Simulation summary

Within PBEsol+U, Li2ZnBr2I2 in P1 (-1% strain applied along the [010] axis) is found to have a theoretical smallest direct gap of 3.406 eV.